{"formula": "N_O in amorphous In-Ga-Zn-O (In:Ga:Zn = 5:1:6)", "case": "O site originally coordinated by two Zn at 2.02 and 2.03 Å and two In at 2.17 and 2.19 Å", "xc": "r²SCAN", "remark": "a learned potential made the glass; not checked against measurements, and a related check on crystals missed; a single hole may be bound too weakly; one site in one model; in a larger cell the conduction band may take its electrons", "(0/−) defect level below the bottom of the conduction band [eV]": -0.01, "(0/−) defect level above the top of the valence band [eV]": 1.03}
{"formula": "Al2SiO5 on GaN(0001)", "case": "N atom (bonded to 1 Si at 1.89 Å and 3 Ga at 1.93 to 2.01 Å; 0.8 Å into the GaN from the interface at the N face (000-1) of GaN) in a stack", "xc": "HSE06", "remark": "one small model of the interface", "ground-state IAO charge of N [e]": -0.87}
{"formula": "additional Cl atom in a-Ta36Si14N50", "case": "in one cell, at the highest saddle of the easiest endless path, with nearby atoms Ta 2.25, N 2.30, Ta 2.31, Ta 2.45, N 2.53, Ta 2.79 Å away, without zero-point energy", "xc": "PBEsol on rescaled r2SCAN geometries", "remark": "not checked against measurements; for H in metallic glasses such barriers are mostly above the measured ones; a learned potential made the glass", "energy barrier to permeation per permeating atom measured from gas-phase Cl2 [eV]": 3.67}
{"formula": "a-InGaZnO4 (cooling rate 270 K/ps)", "case": "In atom (neighbours O at 2.04, 2.09, 2.10, 2.18 and 2.26 Å; nearest metal In at 3.13 Å; 4.93 Å from the defect) at an O vacancy (charge +1; the missing O was bonded to 2 Ga and 1 Zn; nearest metals Ga at 1.8 Å, Ga at 2.0 Å, Zn at 2.5 Å, Zn at 3.1 Å and In at 3.3 Å)", "xc": "HSE06 on r2SCAN geometries", "remark": "not checked against measurements; a learned potential made the glass; this method's Ga and In couplings were 30 to 70% too small in two measured radicals; the isotropic part lacks core polarization; this form is never the stable one in HSE06", "A_iso(¹¹⁵In) [MHz]": 67.7, "¹¹⁵In HFCC (smallest-magnitude principal component) [MHz]": 65.1, "A_mid(¹¹⁵In) (hyperfine principal value of intermediate magnitude) [MHz]": 65.4, "¹¹⁵In A-tensor principal value (largest by absolute value) [MHz]": 72.8}
{"formula": "wurtzite BeO", "case": "Co_i defect, μ_i = μ_i(pure element) for every species", "xc": "HSE06", "remark": "a lower state may be missing; a hybrid suits this metal reservoir poorly; not checked against measurements", "formation energy (E_F = E_g/2) [eV]": 7.29, "preferred defect charge q with the electron chemical potential at mid-gap [e]": 1, "formation energy in the +3 charge state with the Fermi level at the valence band maximum [eV]": -2.04, "formation energy in the +1 charge state with the Fermi level at the valence band maximum [eV]": 2.51, "formation energy in the 0 charge state with the Fermi level at the valence band maximum [eV]": 9.18, "formation energy in the -1 charge state with the Fermi level at the valence band maximum [eV]": 16.41}
{"formula": "gaseous GaCl(OEt)", "case": "name: chloro(ethoxo)gallium", "xc": "ωB97X-D3(BJ)", "zero-point energy [eV]": 1.944}
{"formula": "rutile TiO2", "sg": "P4_2/mnm, No. 136", "case": "Cu_Ti defect, charge 0, spin 3/2, about C1 symmetry, nucleus: O with 2 Ti at 1.88 to 1.93 Å and 1 Cu at 1.99 Å, 1.99 Å from the atom with the most spin, mean of 3 alike", "xc": "HSE06", "remark": "a lower, rearranged state exists", "isotropic part of the ¹⁷O hyperfine tensor [MHz]": -17.7, "electron–nuclear dipolar coupling constant T for ¹⁷O (A∥ = A_iso + 2T) [MHz]": -8.29, "e²qQ/h for ¹⁷O [MHz]": -3.86, "EFG asymmetry (V_xx − V_yy)/V_zz": 0.72, "∫(ρ↑ − ρ↓) dV over the atom's Voronoi cell [electrons]": 0.147, "integrated s spin density inside the atomic PAW sphere [electrons]": 0.007}
{"formula": "Al replacing one Ni atom at a depth of 3.8 Å in Ni-terminated δ-Ni2Si(100)", "case": "Al relaxes to an off-site position, axes chosen so that b < a < c", "xc": "RPBE on rescaled rev-vdW-DF2 geometries", "remark": "the same calculation in rev-vdW-DF2 missed its lab check on pure metals; the clean slab may be magnetic; a host atom moved far off its site", "substitution energy of Al for Ni relative to solid Al and ferromagnetic bulk Ni [eV]": 0.76}
{"formula": "interstitial C near SiO2 on the (0001) and (000-1) faces of 4H-SiC", "case": "0.6 Å into the amorphous SiO2 from interface 2, the C face, (000-1), of 4H-SiC against SiO2, bonded to 1 C + 2 O at charge +2, bonded to 1 C + 1 H + 1 O + 1 Si at charge -2", "xc": "TASK", "remark": "one site in one model; includes a wider rearrangement of the stack; the same calculation in HSE06 missed its lab check", "U_eff (q = +1) [eV]": -0.24, "U_eff (q = 0) [eV]": 3.52}
{"formula": "gaseous CoCl(CO)4", "xc": "PBE0-D3(BJ)", "remark": "a ground state's spin is unsure", "energy of the triplet relative to the singlet [kJ/mol]": 33.0}
{"formula": "[Pb(OH)3]⁻(aq)", "case": "distorted trigonal pyramidal, singlet", "xc": "ωB97M-V/SMD//B3LYP-D4 with no outer waters", "IAO charge on Pb [e]": 1.12, "average intrinsic atomic orbital (IAO) charge per OH ligand [e]": -0.71, "most positive H atomic charge (IAO) [e]": 0.359}
{"formula": "Ti(OMe)4 adsorbed on Si(100)-(2×1), with one H on each dimer atom", "case": "non-dissociative adsorption, θ = 0.85 nm⁻²", "xc": "r2SCAN+rVV10", "shortest nonbonded Ti···H distance between adsorbate Ti and surface H [Å]": 2.90, "largest Δr(Ti–O) upon adsorption [Å]": 0.026, "largest Δr(C–O) upon adsorption [Å]": 0.011}
{"formula": "Si0.5Ge0.5(100)(2×1) with two H per dimer (one on each atom)", "case": "etch step (*Ge)2Si(OH)2 + H2O(g) → (*Ge)Si(OH)3 + *GeH (H2O breaking the Si-Ge back bond; once the site has reacted with 1 H2O), at the Si atom initially bonded to two O (1.64, 1.65 Å) and two Ge (2.38, 2.39 Å), 2.38 Å bond cleaved, 1.22 nm² surface cell", "xc": "r2SCAN+rVV10", "remark": "one random arrangement of the alloy", "zero-point energy correction to the barrier relative to the adsorbed reactant [eV]": -0.02, "ZPE correction to the transition-state energy relative to the separated reactants [eV]": 0.08, "vibrational zero-point correction to ΔE_ads of the unreacted molecule [eV]": 0.11, "ΔE_ZPE for forming the product from the separated reactants [eV]": 0.02}
{"formula": "m-Hf0.5Zr0.5O2 (space group P21/c) with substitutional Y at 6.25% and Ga at 6.25% of cation sites plus charge-compensating vacancies at 3.12% of O sites", "case": "unstressed, disorder represented by a single Hf14Zr14Y2Ga2O62 quasirandom cell", "xc": "r2SCAN+rVV10", "remark": "not checked against measurements", "relative energy with respect to the ferroelectric Pca2_1 phase [meV per formula unit]": -21.9}
{"formula": "amorphous Ga-Zn mixed oxide with a molar Ga-to-Zn ratio of 1:1", "case": "O atom (bonded to 1 Ga and 3 Zn; 2.88 Å from the defect) at an O vacancy (charge +2; the missing O was bonded to 1 Ga and 3 Zn; nearest metals Ga at 2.5 Å, Zn at 2.6 Å, Zn at 2.7 Å, Zn at 2.8 Å and Ga at 3.6 Å)", "xc": "LAK on r2SCAN geometries", "remark": "such values missed their lab check; a learned potential made the glass; includes a lasting rearrangement of the glass", "electric quadrupole coupling constant C_Q of the O-17 nucleus [MHz]": -1.44}
{"formula": "freestanding (10-10)-oriented film of wurtzite GaN (P63mc, 7 cation layers thick)", "case": "zero adsorbate coverage", "xc": "r2SCAN+rVV10", "remark": "not checked against measurements", "separation of cation layers 1 and 2 (layer 1 outermost, mean of the two faces) [Å]": 2.681, "separation of cation layers 2 and 3 (layer 1 outermost, mean of the two faces) [Å]": 2.742, "separation of cation layers 3 and 4 (layer 1 outermost, mean of the two faces) [Å]": 2.750}
{"formula": "ZrIn3", "sg": "I4/mmm, No. 139", "case": "relaxed using the r2SCAN functional", "xc": "HSE06 + Boltzmann transport with a constant mean free path", "remark": "not checked against measurements", "orbital contribution to the transverse MR ratio (3-axis avg., B·λ = 100 T·nm) [%]": 1.5, "orbital contribution to the transverse MR ratio (3-axis avg., B·λ = 1000 T·nm) [%]": 46, "longitudinal orbital MR (three-axis average, field × mean free path = 100 T nm) [%]": 0.96, "longitudinal orbital MR (three-axis average, field × mean free path = 1000 T nm) [%]": 25}
{"formula": "Y-substituted CaTiO3 perovskite (2 Y replacing Ca, 1 Ca vacancy, 8-f.u. cell)", "case": "lowest-energy ordering sampled, stress-free Pm structure", "xc": "r2SCAN+rVV10", "remark": "not checked against measurements", "max. O displacement from ideal site [Å]": 0.54}
{"formula": "an extra Al atom in phosphosilicate glass with one P to eight Si", "case": "charge +1, mean over cells' lowest sites", "xc": "r²SCAN", "remark": "the glass is a bond-switching model", "electrons lost by Al according to Bader charge analysis [e]": 2.60, "net magnetic moment (spin) [μB]": 0}
{"formula": "monoclinic ZrO2 of space group P21/c doped with Y at a 12.5% cation-site fraction and F at a 6.25% anion-site fraction", "case": "unstressed, disorder represented by a single Zr28Y4O60F4 quasirandom cell", "xc": "r²SCAN", "remark": "not checked against measurements", "relative energy with respect to the ferroelectric Pca2_1 phase [meV per formula unit]": -42.6}
{"formula": "m-HfO2", "case": "Br_O defect, O site, CN = 3 (Hf), d_avg = 2.08 Å, M = 0 μB (q = +3), 1 μB (q = +2)", "xc": "DD-r2SCAN", "remark": "it has rearranged away from the named sites; a lower electronic state was found; one charge is never the lowest (negative U); such values missed their lab check", "vertical photoluminescence energy for electron capture at charge +3 [eV]": 2.05}
{"formula": "polar o-phase (Pca21) HfO2 (111) layer between two grounded V-terminated VN (111) contacts", "case": "single-domain slab with 6 cation planes, rock-salt-structured VN strained to match it, abrupt contacts, P = 0 for cubic fluorite", "xc": "r2SCAN+rVV10", "remark": "not checked against measurements; the electrode is strained by up to 7.3%; an electrode reconstructed", "P_z(mid-film structure) − P_z(cubic fluorite) at zero field [μC/cm²]": 33.3, "D-field in the middle of the film [μC/cm²]": 33.8, "strain normal to the interface at the film's mid-thickness, taking bulk with the same in-plane lattice as zero [%]": 0.0}
{"formula": "the Os vacancy on Si-terminated CsCl-type OsSi(111)", "case": "ideal cut, lowest-energy termination", "xc": "r²SCAN", "remark": "not checked against measurements; uses lower magnetic states in which it wasn't relaxed; this ideal face wouldn't be stable in equilibrium", "effective formation energy for the stoichiometric composition of the bulk at 300 °C, relative to that bulk [eV]": 0.41}
{"formula": "splitting of Ti(C6H6)2* into Ti(C6H6)* and C6H6* on the Al3Ti(110) surface with aluminum as the outermost layer", "xc": "RPBE//rev-vdW-DF2", "remark": "this method puts whole depositions too far uphill", "reaction energy with each species adsorbed separately [eV]": -1.24}